Simulation summary

| compound | case | functional | remark | energy above the polar Pca2_1 film [meV per formula unit] |
|---|---|---|---|---|
| Sr:ZrO2 in the antipolar Pbca phase, 3.12 cation% Sr, with compensating V_O on 1.56% of O sites | epitaxially strained to the (111) plane of the polar phase at +2% biaxial strain, in its own lowest-energy orientation, single Zr31SrO63 SQS | LDA | not checked against measurements | -1.6 |
| polar orthorhombic (Pca21) HfO2 with Ba on 3.12% of the cation sites and compensating vacancies on 1.56% of the O sites | clamped to the polar phase's (001) plane at 0% biaxial strain, in its own lowest orientation, one quasi-random Hf31BaO63 cell | r2SCAN+rVV10 | not checked against measurements | 0.0 |
| P21/c Hf0.5Zr0.5O2 with 3.12% of the cations replaced by Mg, charge-balanced by O vacancies at 1.56% site concentration | epitaxially strained to the (111) plane of the polar phase at -1% biaxial strain, in its own lowest-energy orientation, single Zr16Hf15MgO63 SQS | r2SCAN | not checked against measurements; the monoclinic phase is strongly distorted | 14.3 |
| orthorhombic Pbcn HfO2 | polar-phase (101) in-plane lattice, ε∥ = +2%, this phase in its lowest-energy epitaxial orientation | HSE06 on r2SCAN+rVV10 geometries | not checked against measurements | 3.0 |
| antipolar orthorhombic (Pbca) ZrO2 with Al on 6.25% of the cation sites and compensating vacancies on 1.56% of the O sites | clamped to the polar phase's (001) plane at -1% biaxial strain, in its own lowest orientation, one quasi-random Zr30Al2O63 cell | PBEsol | not checked against measurements | 2.2 |
| Sc-doped orthorhombic Pbcn Hf0.5Zr0.5O2 with 6.25% of cation sites doped and charge-compensating O vacancies on 1.56% of O sites | epitaxially strained to the (001) plane of the polar phase at -2% biaxial strain, in its own lowest-energy orientation, single Hf15Zr15Sc2O63 SQS | r2SCAN+rVV10 | not checked against measurements | 72.3 |
| polar orthorhombic HfO2 (space group 29) with cation-site Ca at 3.12% and compensating O vacancies on 1.56% of the O sublattice | epitaxially strained to the (001) plane of the polar phase at -3% biaxial strain, in its own lowest-energy orientation, single Hf31CaO63 SQS | r2SCAN+rVV10 | not checked against measurements | -64.2 |
| polar orthorhombic Hf0.5Zr0.5O2 (space group 29) with cation-site Ga at 6.25% and compensating O vacancies on 1.56% of the O sublattice | epitaxially strained to the (111) plane of the polar phase at 0% biaxial strain, in its own lowest-energy orientation, single Hf15Zr15Ga2O63 SQS | r2SCAN+rVV10 | not checked against measurements | 0.0 |
| t-phase Hf0.5Zr0.5O2 (space group P42/nmc) with 6.25 cation% Ti | epitaxially strained to the (111) plane of the polar phase at +3% biaxial strain, in its own lowest-energy orientation, single Hf15Zr15Ti2O64 SQS | LDA | the same calculation in r2SCAN+rVV10 missed its lab check; the tetragonal cell is distorted, and is tetragonal only on average | -7.9 |
| Mg:ZrO2 in the antipolar Pbca phase, 3.12 cation% Mg, with compensating V_O on 1.56% of O sites | epitaxially strained to the (111) plane of the polar phase at -2% biaxial strain, in its own lowest-energy orientation, single Zr31MgO63 SQS | PBEsol | not checked against measurements | -14.8 |
| cerium-doped Hf0.5Zr0.5O2, monoclinic P21/c polymorph, 6.25% cation-site doping | epitaxially strained to the (001) plane of the polar phase at +1% biaxial strain, in its own lowest-energy orientation, single Hf15Zr15Ce2O64 SQS | PBEsol | not checked against measurements | -40.9 |
| La-doped tetragonal (P42/nmc) Hf0.5Zr0.5O2 with La on 6.25% of cation sites and compensating vacancies on 1.56% of O sites | epitaxially strained to the (111) plane of the polar phase at -3% biaxial strain, in its own lowest-energy orientation, single Hf15Zr15La2O63 SQS | HSE06 on r2SCAN+rVV10 geometries | the same calculation in r2SCAN+rVV10 missed its lab check; the tetragonal cell is distorted, and is tetragonal only on average | -68.0 |